First-principles data

* CCdN2 in R-3m, rhombohedral, Ru_Cd, 1 of 8 replaced: r²SCAN substitution energy 1.94 eV
* BrCs2F2I3Ru in Fmm2, orthorhombic: SevenNet-0 (machine-learned potential) (remark: doubtful: it relaxed to a cell whose proportions differ from the given one's by over 8%) average volume per atom 37.4 Å³ per atom
* C2HfN2Ti3 in R-3m, rhombohedral, S_N, 1 of 8 replaced: r²SCAN DOS within ~0.4 eV of EF 0.314 states/eV per atom
* GaIr3La2 in R-3m, rhombohedral, Ni_Ir, 1 of 12 replaced: PET-OMat-S (machine-learned potential) substitution energy 0.57 eV
* ordered InTe0.5S0.5 in R3m, rhombohedral, ultrathin sheet, thickness 1 layer: HSE06+D3 (remark: doubtful) ionization energy 6.09 eV
* D022 Pd3Ta, Cd_Pd (site 2 of 2), 1 of 27 replaced: SCAN+rVV10 (remark: doubtful: it includes the strain energy of another functional's geometry) substitution energy 1.27 eV
* Ti2TaGe2 in P4/mbm, (100) surface, 10.2 Å film: r2SCAN+D3(BJ)-ATM DOS within ~0.2 eV of EF 0.774 states/eV per atom
* Y5P4S, (100) film, about 9 Å thick ({310} on the underlying cubic axes), with In for the outermost Y: r²SCAN DOS within ~0.2 eV of EF 0.213 states/eV per atom